crystal; symmetry; system; method; result; observed
NaSi3As3; Pbam; temperature: 300; Boltzmann equation in r2SCAN+rVV10; "BTE-calculated mean phonon thermal conductivity κph at 300 K using the r²SCAN functional 1.97 W m-1 K-1; minimum over directions of the lattice thermal conductivity (LTC) at 300 K using r²SCAN with a dispersion correction 0.42 W m-1 K-1; maximum-to-minimum directional phonon thermal conductivity ratio at 300 K from vdW-corrected r²SCAN 11.1; mean phonon Γ/ω (r2SCAN+vdW, 300 K) 2.5 %; r2SCAN BTE coherent share of κ_lat at 300 K 8.59 %"; -
Mo2SiSe2S4; P-3m1, no. 164; temperature: 300; Boltzmann equation in r2SCAN+rVV10; "BTE-calculated mean phonon thermal conductivity κph at 300 K using the r²SCAN functional 37.56 W m-1 K-1; lattice contribution to the thermal conductivity along the least conducting axis at 300 K, calculated by solving the BTE with the r²SCAN functional 1.22 W m-1 K-1; maximum-to-minimum directional phonon thermal conductivity ratio at 300 K from vdW-corrected r²SCAN 45.8; mean phonon Γ/ω (r2SCAN+vdW, 300 K) 0.4 %; r2SCAN BTE coherent share of κ_lat at 300 K 0.29 %"; -
NaTaO2; P63/mmc, no. 194; temperature: 300; Boltzmann equation in r2SCAN; "BTE-calculated mean phonon thermal conductivity κph at 300 K using the r²SCAN functional 46.42 W m-1 K-1; r2SCAN phonon thermal conductivity κph in the direction of poorest heat conduction at 300 K 7.14 W m-1 K-1; lattice thermal conductivity anisotropy κ_max/κ_min at 300 K (r2SCAN) 9.3; mean fractional phonon linewidth ⟨Γ/ω⟩ at T = 300 K from r²SCAN 0.9 %; r2SCAN BTE coherent share of κ_lat at 300 K 0.20 %"; -
Tl2Ba2Bi2Mg11F34; P-1, no. 2; temperature: 300; Boltzmann equation in r2SCAN; "BTE-calculated mean phonon thermal conductivity κph at 300 K using the r²SCAN functional 1.29 W m-1 K-1; lattice contribution to the thermal conductivity along the least conducting axis at 300 K, calculated by solving the BTE with the r²SCAN functional 1.17 W m-1 K-1; highest-to-lowest directional ratio of lattice thermal conductivity κl at 300 K obtained by solving the BTE with r2SCAN force constants 1.17; mean fractional phonon linewidth ⟨Γ/ω⟩ at T = 300 K from r²SCAN 4.1 %; r2SCAN BTE coherent share of κ_lat at 300 K 54.19 %"; -
delafossite CuScO2; R-3m, no. 166; temperature: 300; Boltzmann equation in r2SCAN; "BTE-calculated mean phonon thermal conductivity κph at 300 K using the r²SCAN functional 22.29 W m-1 K-1; lattice contribution to the thermal conductivity along the least conducting axis at 300 K, calculated by solving the BTE with the r²SCAN functional 18.89 W m-1 K-1; highest-to-lowest directional ratio of lattice thermal conductivity κl at 300 K obtained by solving the BTE with r2SCAN force constants 1.54; mean relative phonon linewidth at 300 K (BTE, r2SCAN) 1.62 %; r2SCAN BTE coherent share of κ_lat at 300 K 0.68 %"; -
BiCd2SbI4; P2/m; temperature: 300; Boltzmann equation in r2SCAN+rVV10; "BTE-calculated mean phonon thermal conductivity κph at 300 K using the r²SCAN functional 0.98 W m-1 K-1; lattice contribution to the thermal conductivity along the least conducting axis at 300 K, calculated by solving the BTE with the r²SCAN functional 0.27 W m-1 K-1; highest-to-lowest directional ratio of lattice thermal conductivity κl at 300 K obtained by solving the BTE with r2SCAN force constants 5.27; mean relative phonon linewidth at 300 K (BTE, r2SCAN) 5.33 %; r2SCAN BTE coherent share of κ_lat at 300 K 11.36 %"; -
chalcopyrite CdGeAs2; I-42d, no. 122; temperature: 300; Boltzmann equation in r2SCAN; "BTE-calculated mean phonon thermal conductivity κph at 300 K using the r²SCAN functional 7.30 W m-1 K-1; lattice contribution to the thermal conductivity along the least conducting axis at 300 K, calculated by solving the BTE with the r²SCAN functional 7.27 W m-1 K-1; highest-to-lowest directional ratio of lattice thermal conductivity κl at 300 K obtained by solving the BTE with r2SCAN force constants 1.01; mean fractional phonon linewidth ⟨Γ/ω⟩ at T = 300 K from r²SCAN 1.3 %; r2SCAN BTE coherent share of κ_lat at 300 K 1.64 %"; thermal conductivity = 4.8 W/(m K) (chalcopyrite, 300 K)
AlSbO4; I41md, no. 109; temperature: 300; Boltzmann equation in r2SCAN; "BTE-calculated mean phonon thermal conductivity κph at 300 K using the r²SCAN functional 28.55 W m-1 K-1; lattice contribution to the thermal conductivity along the least conducting axis at 300 K, calculated by solving the BTE with the r²SCAN functional 27.23 W m-1 K-1; highest-to-lowest directional ratio of lattice thermal conductivity κl at 300 K obtained by solving the BTE with r2SCAN force constants 1.15; mean relative phonon linewidth at 300 K (BTE, r2SCAN) 0.74 %; r2SCAN BTE coherent share of κ_lat at 300 K 1.83 %"; -
Be5Ga2N2S5; R3m; temperature: 300, grain: 20; Boltzmann equation in r2SCAN; "BTE-calculated mean phonon thermal conductivity κph at 300 K using the r²SCAN functional 66.42 W m-1 K-1; lattice contribution to the thermal conductivity along the least conducting axis at 300 K, calculated by solving the BTE with the r²SCAN functional 29.63 W m-1 K-1; highest-to-lowest directional ratio of lattice thermal conductivity κl at 300 K obtained by solving the BTE with r2SCAN force constants 2.86; mean relative phonon linewidth at 300 K (BTE, r2SCAN) 0.32 %; r2SCAN BTE coherent share of κ_lat at 300 K 0.71 %; mean phonon thermal conductivity κph at 300 K and 20 nm grain size calculated with the r2SCAN functional 12.56 W m-1 K-1"; -
AlMoO4; C2/m, no. 12; temperature: 300; Boltzmann equation in r2SCAN; "BTE-calculated mean phonon thermal conductivity κph at 300 K using the r²SCAN functional 26.76 W m-1 K-1; lattice contribution to the thermal conductivity along the least conducting axis at 300 K, calculated by solving the BTE with the r²SCAN functional 16.85 W m-1 K-1; highest-to-lowest directional ratio of lattice thermal conductivity κl at 300 K obtained by solving the BTE with r2SCAN force constants 2.14; mean relative phonon linewidth at 300 K (BTE, r2SCAN) 1.04 %; r2SCAN BTE coherent share of κ_lat at 300 K 2.30 %"; -
ordered In0.5Ga0.5S; Pmn21, no. 31; temperature: 300; Boltzmann equation in r2SCAN+rVV10; "BTE-calculated mean phonon thermal conductivity κph at 300 K using the r²SCAN functional 6.81 W m-1 K-1; minimum over directions of the lattice thermal conductivity (LTC) at 300 K using r²SCAN with a dispersion correction 3.42 W m-1 K-1; maximum-to-minimum directional phonon thermal conductivity ratio at 300 K from vdW-corrected r²SCAN 2.7; mean phonon Γ/ω (r2SCAN+vdW, 300 K) 1.4 %; r2SCAN BTE coherent share of κ_lat at 300 K 1.00 %"; -
LuPaO4; R-3m, no. 166; temperature: 300; Boltzmann equation in r2SCAN; "BTE-calculated mean phonon thermal conductivity κph at 300 K using the r²SCAN functional 7.20 W m-1 K-1; lattice contribution to the thermal conductivity along the least conducting axis at 300 K, calculated by solving the BTE with the r²SCAN functional 6.89 W m-1 K-1; highest-to-lowest directional ratio of lattice thermal conductivity κl at 300 K obtained by solving the BTE with r2SCAN force constants 1.07; mean relative phonon linewidth at 300 K (BTE, r2SCAN) 3.12 %; r2SCAN BTE coherent share of κ_lat at 300 K 7.52 %"; -
sulvanite-type Cu3TaTe4; -; temperature: 300; Boltzmann equation in r2SCAN; "BTE-calculated mean phonon thermal conductivity κph at 300 K using the r²SCAN functional 4.43 W m-1 K-1; lattice contribution to the thermal conductivity along the least conducting axis at 300 K, calculated by solving the BTE with the r²SCAN functional 4.43 W m-1 K-1; highest-to-lowest directional ratio of lattice thermal conductivity κl at 300 K obtained by solving the BTE with r2SCAN force constants 1.00; mean relative phonon linewidth at 300 K (BTE, r2SCAN) 1.26 %; r2SCAN BTE coherent share of κ_lat at 300 K 0.98 %"; -
ordered Cs0.5Rb0.5GaO2; Pbca, no. 61; temperature: 300; Boltzmann equation in r2SCAN+rVV10; "BTE-calculated mean phonon thermal conductivity κph at 300 K using the r²SCAN functional 1.43 W m-1 K-1; mean phonon Γ/ω (r2SCAN+vdW, 300 K) 4.3 %; relative coherence contribution to the lattice thermal conductivity at 300 K (dispersion-corrected r2SCAN) 42 %"; -
CaCdZnSb2; P3m1, no. 156; temperature: 300; Boltzmann equation in r2SCAN; "BTE-calculated mean phonon thermal conductivity κph at 300 K using the r²SCAN functional 1.25 W m-1 K-1; lattice contribution to the thermal conductivity along the least conducting axis at 300 K, calculated by solving the BTE with the r²SCAN functional 0.61 W m-1 K-1; highest-to-lowest directional ratio of lattice thermal conductivity κl at 300 K obtained by solving the BTE with r2SCAN force constants 2.56; mean relative phonon linewidth at 300 K (BTE, r2SCAN) 6.63 %; r2SCAN BTE coherent share of κ_lat at 300 K 13.27 %"; -
ordered Ge0.5Si0.5O2; Cmmm, no. 65; temperature: 300; Boltzmann equation in r2SCAN; "BTE-calculated mean phonon thermal conductivity κph at 300 K using the r²SCAN functional 52.64 W m-1 K-1; r2SCAN phonon thermal conductivity κph in the direction of poorest heat conduction at 300 K 40.9 W m-1 K-1; highest-to-lowest directional ratio of lattice thermal conductivity κl at 300 K obtained by solving the BTE with r2SCAN force constants 1.68; mean relative phonon linewidth at 300 K (BTE, r2SCAN) 0.70 %; r2SCAN BTE coherent share of κ_lat at 300 K 0.70 %"; -